Simulation summary

Compound  System  Method  Remark  Total number of ruptured back bonds in the cell
initially clean rutile GeO₂(110) with 3.7 O atoms per nm² each replaced by 2 F atoms  in-plane supercell area: 1.07 nm2  r2SCAN+rVV10  sensitive to the slab's thickness  0
Cl-saturated Ge(111) (one Cl bonded to each top Ge atom) after 3.2 Cl per nm² has been adsorbed  in-plane supercell area: 1.25 nm2  r2SCAN+rVV10  a rebuilt layer, which a real surface needn't reach  3
S/ZrN(100) with 7.2 S atoms nm⁻² adsorbed on the originally clean surface  in-plane supercell area: 0.84 nm2  r2SCAN+rVV10  a rebuilt layer, which a real surface needn't reach; the slab may be too thin  12
cubic TaN(100) + 20.8 H/nm² (adsorbed on the bare surface)  in-plane supercell area: 0.77 nm2  r2SCAN+rVV10  a rebuilt layer, which a real surface needn't reach; r2SCAN+rVV10's magnetism here may be an artefact; the slab may be too thin; the starting surface has a lower form  8